Simulation summary

A neutral In monovacancy (next to 4 As) in In3GaAs3Sb [Amm2, No. 38] (relative to the pure elements, supercell of 32 atoms) was studied in vdW-DF3-opt2 (remark: doubtful: it includes the strain energy of another functional's geometry), where its E_form equals 3.00 eV.
Within r2SCAN, a neutral Cu monovacancy in SrCuAs [I4_1md, No. 109] (relative to the pure elements, supercell of 54 atoms) is found to have an E_form of 0.23 eV.
Within r2SCAN+rVV10, a neutral Au antisite on the Se site (next to 2 Cr and 1 Se) in CrAuSe4 [P2/m, No. 10] (relative to the pure elements, supercell of 24 atoms) (remark: doubtful: it includes the strain energy of another functional's geometry) is found to have an E_form of 1.47 eV.
A neutral F monovacancy (site 1 of 2) in Fr2AsOF5 [I4mm, No. 107] (relative to the pure elements, supercell of 36 atoms) was studied in PBEsol (remark: doubtful: the cell isn't fully relaxed), where its E_form equals 3.92 eV.
A neutral Ge monovacancy in half-Heusler TiPdGe (relative to the pure elements, supercell of 48 atoms) was studied in MACE-MPA-0 (machine-learned potential), where its E_form equals 2.65 eV.
Within PET-OMat-S (machine-learned potential), a neutral Cu interstitial in CsCuZnSe2 [Cmme] (30-atom cell, from the pure elements) is found to have an E_form of 1.07 eV.
A neutral Cu vacancy (site 2 of 3) in ZrCu7Al5 [Cm] (26-atom cell, from the pure elements) was studied in optB88-vdW (remark: doubtful: it includes the strain energy of another functional's geometry), where its E_form equals 1.20 eV.
A neutral C interstitial in HfZr3 [Pmm2] (32-atom cell, Zr-rich) was studied in HSE06 (remark: doubtful: it includes the strain energy of another functional's geometry), where its E_form equals -2.06 eV.
Within MACE-MPA-0 (machine-learned potential), a neutral Mg antisite on the Co site (4-fold site) in MgCo6SbAs3 [P-6m2, No. 187] (relative to the pure elements, supercell of 33 atoms) is found to have an E_form of 0.87 eV.
Within rVV10, a neutral Zr vacancy in TaZrS4 [P2/m] (24-atom cell, from the pure elements) is found to have an E_form of 4.40 eV.
A neutral Ta monovacancy in Ta2WRu9 [P4/mmm, No. 123] (relative to the pure elements, supercell of 48 atoms) was studied in PBEsol, where its E_form equals 4.77 eV.
Within r2SCAN, a neutral As antisite on the Al site (next to 4 As) in In3Al2P2As3 [Imm2, No. 44] (relative to the pure elements, supercell of 30 atoms) is found to have an E_form of 2.61 eV.
A neutral Br self-interstitial in TaCl3Br [Immm, No. 71] (relative to the pure elements, supercell of 30 atoms) was studied in rVV10, where its E_form equals 1.15 eV.
A neutral Au monovacancy in K3AuSn4 [Pmmn, No. 59] (relative to the pure elements, supercell of 32 atoms) was studied in r2SCAN+rVV10, where its E_form equals 1.27 eV.
A neutral Al-on-Nb antisite in D022 NbAl3 [I4/mmm] (36-atom cell, Nb-rich) was studied in r2SCAN, where its E_form equals 4.05 eV.
Within r2SCAN, a neutral Zn-on-Y antisite (8-fold site) in Y4FeZn3 [P4/mmm] (32-atom cell, from the pure elements) (remark: doubtful: the run may have ended in a false, metastable or unconverged electronic or spin state) is found to have an E_form of 0.45 eV.